* monoclinic (P21/c) ZrO2 with Ti on 6.25% of the cation sites, clamped to the polar phase's (001) plane at -1% biaxial strain, in its own lowest orientation, one quasi-random Zr30Ti2O64 cell: LDA (remark: not checked against measurements) mean static permittivity (at fixed strain) 20.1, static permittivity normal to the film (at fixed strain, with its long axis along the film's normal and its twofold axis in the film's plane) 16.4, mean optical permittivity 5.46, lowest principal static permittivity (at fixed strain) 16.1, middle principal static permittivity (at fixed strain) 21.3, highest principal static permittivity (at fixed strain) 22.7
* bare monoclinic ZrO2(-111), C atom (bonded to 3 C and Ru; one of 2 alike) of intact adsorbed Ru(EtCp)2, coverage 0.75 per nm²: r2SCAN ΔSCF on r2SCAN+rVV10 geometries (remark: its lab check passed, but had no case like this) core-level C 1s binding energy (from the vacuum level of the adsorbate-free surface, calibrated to one measured line) 290.11 eV